Q: What does r2SCAN meta-GGA give for MoNbTa2 in No. 225 (at the lattice parameters of NbW2Mo)?
A: The phonon-limited resistivity at 300 K is 8.8 μΩ cm.

Q: What does DFT (PBEsol) give for AgPt4Sr in No. 216 (at the lattice parameters of CaPt4Ag)?
A: The phonon-limited resistivity at 300 K is 26.5 μΩ cm.

Task: estimate the DFT (PBEsol) result for CMgSbSc2 in No. 123.
Answer: phonon-limited resistivity at 300 K 33.4 μΩ cm

Q: What does DFT (PBEsol) give for Ru2AgNi in P4mm?
A: The phonon-limited resistivity at 300 K is 14.8 μΩ cm.

Q: What does DFT (PBEsol) give for Ga2ScSrZn2 in No. 164 (at the lattice parameters of SrYZn2Ga2)?
A: The phonon-limited resistivity at 300 K is 26.9 μΩ cm.

Q: What does DFT (PBEsol) give for Y4Rh3Pd in P4/mmm?
A: The phonon-limited resistivity at 300 K is 9.7 μΩ cm.

Task: estimate the DFT (PBEsol) result for La2NiSi in No. 160 (at the lattice parameters of La2NiGa).
Answer: phonon-limited resistivity at 300 K 89.1 μΩ cm

Q: What does DFT (PBEsol) give for V2WTa2 in R-3m?
A: The phonon-limited resistivity at 300 K is 17.0 μΩ cm.

Task: estimate the DFT (PBEsol) result for PdNiGaAl in P4mm.
Answer: phonon-limited resistivity at 300 K 11.1 μΩ cm

Q: What does DFT (PBEsol) give for BaRu2BP in I4mm?
A: The phonon-limited resistivity at 300 K is 19.6 μΩ cm.

Q: What does r2SCAN meta-GGA give for MgSr2Zn in No. 225?
A: The phonon-limited resistivity at 300 K is 33.7 μΩ cm.

Q: What does DFT (PBEsol) give for Cu5Ta in No. 123?
A: The phonon-limited resistivity at 300 K is 13.4 μΩ cm.

Q: What does r2SCAN meta-GGA give for WC-type niobium nitride (under +4.5% shear between [11-20] and [1-100]) (remark: doubtful)?
A: The phonon-limited resistivity at 300 K is 23.2 μΩ cm.
Experimentally, unstrained NbN (cubic, Fm-3m) has a resistivity of 58 μΩ cm.

Task: estimate the DFT (PBEsol) result for Mg5Zn in R32.
Answer: phonon-limited resistivity at 300 K 7.2 μΩ cm

Q: What does r2SCAN meta-GGA give for CaLi2 in No. 227 (at the lattice parameters of CaAl2)?
A: The phonon-limited resistivity at 300 K is 24.0 μΩ cm.

Q: What does DFT (PBEsol) give for CuPdTa in No. 187 (at the lattice parameters of TaNiCu)?
A: The phonon-limited resistivity at 300 K is 13.2 μΩ cm.

Task: estimate the DFT (PBEsol) result for LuIr2Al3 in P6/mmm.
Answer: phonon-limited resistivity at 300 K 19.0 μΩ cm

Task: estimate the r2SCAN meta-GGA result for Al3LaSi in No. 107.
Answer: phonon-limited resistivity at 300 K 24.8 μΩ cm

Task: estimate the r2SCAN meta-GGA result for C4Hf3Nb in No. 123.
Answer: phonon-limited resistivity at 300 K 20.9 μΩ cm

Task: estimate the DFT (PBEsol) result for P2YZr in No. 166.
Answer: phonon-limited resistivity at 300 K 20.3 μΩ cm

Q: What does r2SCAN meta-GGA give for PdRh2 in No. 164?
A: The phonon-limited resistivity at 300 K is 9.5 μΩ cm.

Task: estimate the r2SCAN meta-GGA result for RbCd5 in P6/mmm (on the lattice of RbAu5).
Answer: phonon-limited resistivity at 300 K 21.8 μΩ cm

Task: estimate the DFT (PBEsol) result for BaCaZn in No. 123.
Answer: phonon-limited resistivity at 300 K 33.2 μΩ cm

Q: What does r2SCAN meta-GGA give for Al2C4Nb5Ti in No. 156?
A: The phonon-limited resistivity at 300 K is 51.6 μΩ cm.

Task: estimate the DFT (PBEsol) result for MoNV in No. 156 (at the lattice parameters of TiVN).
Answer: phonon-limited resistivity at 300 K 21.1 μΩ cm

Task: estimate the r2SCAN meta-GGA result for AsIn3NSb in No. 156 (under uniaxial strain of +1% in the [1-100] direction, other dimensions fixed) (remark: doubtful).
Answer: phonon-limited resistivity at 300 K 112.5 μΩ cm

Task: estimate the r2SCAN meta-GGA result for V2Cu3Zn in P4/mmm.
Answer: phonon-limited resistivity at 300 K 20.6 μΩ cm

Q: What does r2SCAN meta-GGA give for VIr in Cmcm (remark: doubtful)?
A: The phonon-limited resistivity at 300 K is 69.0 μΩ cm.

Q: What does DFT (PBEsol) give for molybdenum ditelluride in No. 58 (remark: doubtful)?
A: The phonon-limited resistivity at 300 K is 53.3 μΩ cm.
When MoTe2 (β) is measured, the resistivity is 1000 μΩ cm (298 K, electrical conductivity).

Task: estimate the DFT (PBEsol) result for NbTa2W3 in No. 35.
Answer: phonon-limited resistivity at 300 K 11.0 μΩ cm

Q: What does DFT (PBEsol) give for Mo3Si2V3 in No. 155?
A: The phonon-limited resistivity at 300 K is 37.2 μΩ cm.

Task: estimate the r2SCAN meta-GGA result for ZnIn2 in I4/mcm (on the lattice of AgIn2).
Answer: phonon-limited resistivity at 300 K 14.6 μΩ cm